Calculated properties

rhombohedral Ge2MgO6Zn [R3, rhombohedral], Zn_{Ge}[0] center (site 2 of 2), 40-atom simulation cell, with respect to the elemental phases / MACE-MPA-0 (machine-learned potential) / formation energy 3.6 eV
rhombohedral AlFeLa2O6 [R-3, rhombohedral], Va_{Al}[0] center, 40-atom simulation cell, with respect to the elemental phases / DFT-PBEsol (remark: not the ground state; doubtful: it includes the strain energy of another functional's geometry) / formation energy 6.5 eV
monoclinic titanium trisulfide [P21/m, monoclinic], Va_{Ti}[0] center, Ti-rich environment, 32 atoms per supercell / PBE+D3(BJ) / formation energy 6.9 eV
HfZr3O8 [Amm2], neutral O vacancy (site 1 of 6), 24-atom cell, from the pure elements / rSCAN (remark: doubtful: it includes the strain energy of another functional's geometry) / formation energy 6.6 eV
MgTiO3 [C2/m], neutral O vacancy (4-fold site), 30-atom cell, from the pure elements / DFT-PBEsol / formation energy 5.7 eV
triclinic AlAs7In6 [P1, triclinic], Va_{As}[0] center (site 2 of 7), 28-atom simulation cell, with respect to the elemental phases / SCAN (remark: doubtful: it includes the strain energy of another functional's geometry) / formation energy 2.6 eV
trigonal CN5Zr6 [P-3m1, trigonal], Va_{N}[0] center (site 3 of 3), 36-atom simulation cell, with respect to the elemental phases / MACE-MPA-0 (machine-learned potential) / formation energy 2.9 eV
tetragonal HfO8Ti2Zr [I-4, tetragonal], Va_{Ti}[0] center (site 2 of 2), 24-atom simulation cell, with respect to the elemental phases / DFT-PBEsol (remark: doubtful: it includes the strain energy of another functional's geometry) / formation energy 15.3 eV